Simulation summary

crystal, case, functional, remark, mean length of the stretching bonds [Å]
"hydroxylated α-cristobalite SiO₂(101) (single silanols, 4.9 OH/nm²)", "band of the symmetric C-H stretch of CH3 bonded to O (one mode per cell) at the reacting site after the step O-H* + SiMe3(OMe) → O-SiMe2(OMe)* + CH4, cell covering 1.6 square nanometres", rev-vdW-DF2, the product may have lower forms, 1.102